First-principles data

| Formula | Space group | System | Functional | Maximum persistent local magnetic moment along one axis in the paramagnetic state (DMFT) [μB] | Largest equal-time local moment along one axis in DMFT [μB] |
|---|---|---|---|---|---|
| TcK2Br6 | Fm-3m | double counting: following, kelvin: 600 | PBEsol+DMFT at 600 K, paramagnetic | 2.8 | 3.03 |
| ReCrCa2O6 | P2_1/c | double counting: following, kelvin: 600 | PBEsol+DMFT at 600 K, paramagnetic | 2.7 | 2.91 |